With PBEsol on HSE06 geometries, we obtain for an O vacancy (charge 0; 0.6 Å into the amorphous SiO2 from the interface; nearest its centre are Si at 1.3 Å, Hf at 2.1 Å and O at 2.4 Å) in a stack of monoclinic HfO2(001) on amorphous SiO2 (remark: atoms' shifts narrowly missed their lab check; one small model of the interface) a Si 2p ΔBE due to the defect (initial state, single atom, r = 3.3 Å from the defect centre) of 0.05 eV, a Hf 4f ΔBE due to the defect (initial state, single atom, r = 3.4 Å from the defect centre) of -0.07 eV, a Si 2p ΔBE due to the defect (initial state, single atom, r = 3.4 Å from the defect centre) of 0.05 eV and an O 1s ΔBE due to the defect (initial state, single atom, r = 3.5 Å from the defect centre) of -0.06 eV.